First-principles data

r2SCAN+rVV10//rev-vdW-DF2 gives Ti7O13 (space group P-1, triclinic) (remark: has imaginary modes; open d shells are described poorly without a U; only collinear orders in a small cell were searched) a net magnetic moment per f.u. of 2 Bohr magnetons and a maximum on-site magnetic moment of 0.34 Bohr magnetons.